r2SCAN+rVV10//rev-vdW-DF2 predicts that the reaction SiH4* + Cl* → SiH3* + HCl* on Si-terminated C54-TiSi2(111) precovered with 7.3 Cl per nm² (lateral cell area: 1.36 nm²) (remark: not checked against measurements; the surface itself rearranges; the layer rearranges into a lower form than its reference; an adsorbed state may be short-lived; the layer has a lower arrangement that the search missed; may include a further rebuilding of the surface) has a reaction energy (each species adsorbed separately) of 0.55 eV.
transition-state theory on r2SCAN+rVV10 predicts that an isolated Co adatom on Cu(100) whose top layer contains In at a fraction of 1/4 (remark: not checked against measurements; the adatom is metastable, as it's lower once it enters or rearranges the surface; the added element's arrangement is assumed) has a rate per path of hopping in the easiest direction (25 °C) of 1400 s⁻¹, a rate per path of hopping in the easiest direction (100 °C) of 120000 s⁻¹, a rate per path of hopping in the easiest direction (250 °C) of 1.8e+07 s⁻¹ and a rate per path of hopping in the easiest direction (400 °C) of 2.9e+08 s⁻¹.
r2SCAN meta-GGA gives a regular Si-Si bond with added N near the interface of nitrided SiO2 on Si(001) (1.2 Å from interface 1 on the Si side) (remark: one site in one model; not checked against measurements) a passivation reaction energy (negative if exothermic) exchanging atoms with N2 molecules (Fermi level at mid-gap of Si) of -0.42 eV and a passivation reaction energy (negative if exothermic) from NH3, releasing 3/2 H2 (Fermi level at mid-gap of Si) of 0.57 eV.
LAK on r2SCAN geometries gives a Ga atom (neighbours O at 1.82, 1.84, 1.85 and 1.90 Å; nearest metal Zn at 3.17 Å; 4.66 Å from the defect) at an O vacancy (charge +1; the missing O was bonded to 2 Ga and 1 Zn; nearest metals Zn at 1.8 Å, Ga at 1.8 Å, Ga at 2.9 Å, Ga at 3.2 Å and Ga at 3.2 Å) in amorphous In-Ga-Zn-O (In:Ga:Zn = 1:2:1) (remark: not checked against measurements; a learned potential made the glass; the isotropic part lacks core polarization; this form is never the stable one in HSE06) an isotropic ⁶⁹Ga hyperfine coupling of 31.0 MHz, a principal ⁶⁹Ga hyperfine value (smallest in size) of 28.5 MHz, a principal ⁶⁹Ga hyperfine value (middle in size) of 28.8 MHz and a principal ⁶⁹Ga hyperfine value (largest in size) of 35.7 MHz.
r2SCAN meta-GGA gives cation-anion co-doped m-ZrO$_2$ (P21/c), Sc on 12.5% of cation sites, F on 6.25% of anion sites (fully relaxed, single Zr$_{28}$Sc$_4$O$_{60}$F$_4$ SQS) (remark: not checked against measurements) a mean optical permittivity of 4.67.
RPBE//rev-vdW-DF2 gives CH$_3$C(CH)NC(CH$_3$)N(ads) on NiAl(110) with Al/Ni termination (remark: the same calculation in rev-vdW-DF2 missed its lab check) a formation energy (against CH4(g), NH3(g) and H2(g)) of 7.53 eV.
transition-state theory on r2SCAN+rVV10 predicts that the reaction N-H* + HfCl4 → N-HfCl3* + HCl at a full inhibitor layer of dichlorodimethylsilane (bound by SiMe2Cl2 + H* → SiC2H6Cl* + HCl; 2.6 per nm²) on amorphous Si3N4 with 4.3 NH2 and 4.3 NH per nm² (1.16 nm² cell, gas at 10 Pa) (remark: not checked against measurements; its edge-sharing tetrahedra may be unusually reactive; one patch of a glass that a learned potential made; the slab has a lower form; with estimated vibrations) has a Arrhenius activation energy of the reaction from the adsorbed state (250 °C) of 1.37 eV, a log10 of the prefactor of the reaction from the adsorbed state in s⁻¹ (250 °C) of 13.1, a log10 of the rate constant of the reaction from the adsorbed state in s⁻¹ (250 °C) of 0.0, a log10 of the reverse rate constant in s⁻¹ (250 °C) of 4.2 and a log10 of the reaction probability per collision (250 °C) of -12.9.
r2SCAN+rVV10 predicts that the P21/c monoclinic phase of ZrO$_2$ with Sc dopants at 6.25% of cation sites and charge-neutralizing O vacancies at 1.56% of sites (ε$_{xx}$ = ε$_{yy}$ = +1% referred to the polar phase's (111) plane, this phase's own lowest-energy orientation, one SQS realization, Zr$_{30}$Sc$_2$O$_{63}$) has a density of 5.935 g/cm³ and an effective polar phonon frequency of 341 cm-1.
HSE06-D3//r2SCAN+rVV10 gives benzene adsorbed on amorphous SiO2 with 2.1 OSiMe3 and 2.1 OH per nm² (adsorbed without dissociation, 0.69/nm²) (remark: not checked against measurements; one small patch, and a learned potential made the glass; the surface is metastable, as it has a lower form) an adsorption energy (negative if bound) of -0.53 eV.
r2SCAN+rVV10 predicts that polar o-phase HfO$_2$ (Pca2_1) doped with Sc on 6.25% of cation sites, with 1.56% of the O sites vacant for charge compensation and a further 1.56% vacant uncompensated (zero stress, single Hf$_{30}$Sc$_2$O$_{62}$ SQS, homogeneous polarization switching via the tetragonal phase) has a mean travel of the anions relative to the cations of 0.553 Å and an effective charge of an anion over its travel of -1.94 e.
PBEsol ΔSCF on r2SCAN+rVV10 geometries predicts that a surface O atom (bonded to 3 Hf; 4.7 Å below the adsorbate-free surface's top heavy atom; one of 3 alike) beside intact adsorbed acetylacetone (enol) on surface-fluorinated ($\bar{1}$11)-oriented monoclinic HfO$_2$ (fluorine areal density 18.3 nm⁻²) (0.76 nm⁻² coverage) (remark: its lab check passed, but had no case like this; the surface is metastable, as it has a lower form; a bond of the surface opens) has a core-level O 1s binding energy (from the vacuum level of the adsorbate-free surface, calibrated to one measured line) of 537.37 eV and a core-level O 1s binding-energy shift (relative to the substrate's own line) of -0.46 eV.
CCSD(T)//ωB97X-D3(BJ) predicts that the reaction SnCl(OH)$_2$(g) + e⁻ → Sn(OH)$_2$(g) + Cl⁻(g) (remark: not checked against measurements) has a thermochemical threshold energy at 0 K of -1.78 eV.
r2SCAN ΔSCF on r2SCAN+rVV10 geometries gives a Si atom (bonded to H and 3 C) of intact adsorbed SiHMe3 on Ru(0001) surface with a 1/4 ML p(2×2) oxygen adlayer in hcp hollow sites (0.99 nm⁻² coverage) (remark: its lab check passed, but had no case like this; at best metastable, as a reacted form is lower) a core-level Si 2p3/2 binding energy (from the Fermi level, calibrated to one measured line) of 100.35 eV.
optB88-vdW//r2SCAN+rVV10 gives bis(ethylbenzene)molybdenum adsorbed on clean (110) surface of tungsten (slab cell with a surface area of 1.13 nm²) (remark: not checked against measurements; a lower, reacted state exists; a structure isn't fully relaxed; crowded by its periodic images; the adsorbed molecule has a nearly broken bond) a molecular adsorption energy (negative if bound) of -3.85 eV.
CCSD(T)//ωB97X-D3(BJ) gives vapor-phase CuCl(CO) splitting into neutral CuCl and CO fragments (remark: not checked against measurements) a bond dissociation energy at 0 K of 1.89 eV.
rev-vdW-DF2 gives a 3-atom Ru cluster on Si(100)-(2×1):H with one H on each dimer atom (most stable isomer identified, with any surface reaction) (remark: the same calculation in r2SCAN+rVV10 missed its lab check; an atom lies within the surface; it reacts with the surface, and a lower structure may well be missing) a binding energy per atom against isolated adatoms (positive if bound) of 0.96 eV, an energy per atom relative to the bulk metal of 1.45 eV and a binding energy per atom against free atoms (positive if bound) of 5.71 eV.
r2SCAN-D4/SMD//B3LYP-D4 predicts that the aqueous cleavage of the Ge-Ge bond of GeH2(GeH3)-GeH3 (a cluster model of germanium) by two HF (3 further explicit waters, etchant at 1 mol/L, its parts already together, direct path with no adduct) (remark: this method missed its lab check) has a Gibbs energy of the reactant complex relative to the separated reactants (25 °C) of 30.8 kJ/mol, a Gibbs energy of the transition state relative to the separated reactants (Ge-F forms, Ge-Ge breaks and 5 H transfers, 25 °C) of 158.9 kJ/mol and a Gibbs energy of the product complex relative to the separated reactants (25 °C) of 43.5 kJ/mol.
PBE0-D3(BJ)//ωB97X-D3(BJ) predicts that the gas-phase dissociative electron attachment e⁻ + SOBr → SO + Br⁻ (remark: not checked against measurements) has a thermochemical threshold energy at 0 K of -1.35 eV.
LAK on r2SCAN geometries predicts that a Zn atom (neighbours O at 1.97, 2.00, 2.06 and 2.16 Å; H at 1.66 Å; nearest metal Zn at 2.63 Å; 1.66 Å from the defect) at interstitial H (charge 0; as H on metal; nearest metals Zn at 1.7 Å, Ga at 3.0 Å, Zn at 3.4 Å, In at 3.4 Å and In at 3.5 Å) in amorphous In-Ga-Zn-O (In:Ga:Zn = 2:1:2) (remark: a learned potential made the glass; the structure isn't a minimum in HSE06; this form is never the stable one in HSE06) has a net s spin on the atom (in its PAW sphere) of -0.001 electrons, a net p spin on the atom (in its PAW sphere) of 0.019 electrons and a net d spin on the atom (in its PAW sphere) of 0.093 electrons.
binary-encounter-Bethe (BEB) theory on Hartree-Fock orbitals with an ωB97M-V threshold predicts that gaseous GeCl3(Me-amd) (name: trichloro(N,N'-dimethylacetamidinato)germane) (remark: not checked against measurements) has a total electron-impact ionization cross section at 70 eV of 25.2 Å², a total electron-impact ionization cross section at 100 eV of 24.5 Å², a total electron-impact ionization cross section at 200 eV of 19.4 Å², a total electron-impact ionization cross section at 500 eV of 11.3 Å² and a total electron-impact ionization cross section at 1000 eV of 6.82 Å².
r2SCAN meta-GGA predicts that wurtzite-structure Al$_{0.67}$Sc$_{0.33}$N with 2.08% of its cation sites occupied by Lu (fully relaxed, single Al$_{31}$Sc$_{16}$LuN$_{48}$ SQS) (remark: not checked against measurements) has a lattice constant a of 3.277 Å and a lattice constant c of 5.018 Å.
unimolecular rate theory on r2SCAN-D4//PBE0-D3(BJ) gives gaseous Ru(Me-amd)2(CO)2 (10 Pa in 100 Pa of N2, Me-amd: N,N'-dimethylacetamidinate) (remark: the same calculation in ωB97M-V missed its lab check on main-group rates) a log10 of an upper bound on the total one-step unimolecular decomposition rate in s⁻¹ (100 °C) of -7.4, a log10 of an upper bound on the total one-step unimolecular decomposition rate in s⁻¹ (200 °C) of -1.4, a log10 of an upper bound on the total one-step unimolecular decomposition rate in s⁻¹ (300 °C) of 2.1, a log10 of an upper bound on the total one-step unimolecular decomposition rate in s⁻¹ (400 °C) of 3.9 and a temperature at which an upper bound on the total one-step unimolecular decomposition rate reaches 0.01 s⁻¹ of 190 °C.
r2SCAN+rVV10 gives rocksalt-structured Al$_{0.83}$Sc$_{0.17}$N with substitutional Y at a cation fraction of 16.7% (fully relaxed, single Al$_{32}$Sc$_8$Y$_8$N$_{48}$ SQS) a mean Bader charge of Al of 2.51 e, a mean Bader charge of Sc of 1.89 e, a mean Bader charge of Y of 1.97 e and a mean Bader charge of N of -2.32 e.
B2GP-PLYP-D3(BJ)//ωB97X-D3(BJ) predicts that the gas-phase dissociative electron attachment e⁻ + MoMe(CO) → Mo(CO) + CH3⁻ (remark: not checked against measurements) has a thermochemical threshold energy at 0 K of 2.70 eV.
r2SCAN+rVV10//rev-vdW-DF2 gives CH3OH adsorbed on Ni/Si-terminated NiSi(111) (remark: the same calculation in rev-vdW-DF2 missed its lab check on binding energies) a harmonic free energy of adsorption at 10 Pa (200 °C) of 0.18 eV, a harmonic free energy of adsorption at 10 Pa (300 °C) of 0.42 eV and a harmonic free energy of adsorption at 10 Pa (400 °C) of 0.66 eV.
HSE06 on r2SCAN geometries predicts that an In atom (bonded to 5 O; 3.71 Å from the defect) at interstitial H (charge -1; as H on metal; nearest metals In at 1.8 Å, Ga at 2.7 Å, In at 2.9 Å, Ga at 3.3 Å and Ga at 3.7 Å) in amorphous In-Ga-Zn oxide (In:Ga:Zn = 2:2:1) (remark: such values missed their lab check, which had only other elements; a learned potential made the glass; usually not the lowest form at this charge; includes a lasting rearrangement of the glass) has a quadrupole coupling C_Q of ¹¹⁵In of -332 MHz.
ωB97X-D3(BJ) predicts that gaseous ZrCp(OH) (name: (cyclopentadienyl)(hydroxo)zirconium) has a shortest Zr-C distance (center to ligand) of 2.447 Å, a longest Zr-C distance (center to ligand) of 2.551 Å, a Zr-O distance of 1.951 Å and a Cp-Zr-O angle of 174 degrees.
r2SCAN on r2SCAN+rVV10 geometries gives one NH3 molecule in amorphous SiOC (9 at.% C, no H, modeled as Si$_{42}$C$_{10}$O$_{64}$) (passing through a ring of 9 Si and 9 O at one periodic cell's bottleneck, centred 2.38 Å from the nearest atom of the undisturbed structure, closest contact 2.22 Å between H of the gas and O of the glass) (remark: not checked against measurements; the glass is a bond-switching model; for the intact gas, which may also react with the glass) a barrier to permeation (highest point of the easiest path through the glass, relative to the free gas) of 0.47 eV and a barrier to diffusion (highest point of the easiest path through the glass, relative to the lowest site) of 1.55 eV.
ωB97X-D3(BJ) gives the reactant complex of the gas-phase reaction Ru(tmm)(CO)2 + SiH(OSiH3)3 → RuH(Si(OSiH3)3)(tmm)(CO)2 (singlet; second reactant: a molecular model of a hydride; surface modeled: silica; tmm: trimethylenemethane) a C-Si Mayer bond order (additional bond between the two reactants) of 0.13 and a total Hirshfeld charge on the first reactant's atoms of 0.16 e.
r2SCAN ΔSCF on r2SCAN+rVV10 geometries predicts that a C atom (bonded to 3 H and C) of gaseous propionic acid (EtCOOH) (isolated molecule) has a core-level C 1s binding energy (from the vacuum level, calibrated to one measured line) of 290.94 eV, a core-level C 1s binding-energy shift (relative to C bonded to 4 H in gaseous CH4) of 0.10 eV, an initial-state part of the C 1s shift (relative to C bonded to 4 H in gaseous CH4) of 0.51 eV and a final-state (screening) part of the C 1s shift (relative to C bonded to 4 H in gaseous CH4) of -0.41 eV.
LAK ΔSCF on r2SCAN geometries predicts that an O atom (neighbours Ga at 1.84 Å (which has 4 O), Ga at 1.85 Å (4 O), In at 2.10 Å (6 O)) in amorphous In-Ga oxide (In:Ga = 1:1) (defect-free, quenched sample 4) (remark: not checked against measurements; a learned potential made the glass) has a core-level O 1s binding-energy shift (relative to its element's mean in the defect-free film) of 0.25 eV.
CCSD(T)//ωB97X-D3(BJ) predicts that the appearance of Cl⁺ from gaseous SiHFCl$_2$ under electron impact (co-products: SiHFCl + 2 e⁻) (remark: not checked against measurements) has a thermochemical threshold energy at 0 K of 17.78 eV.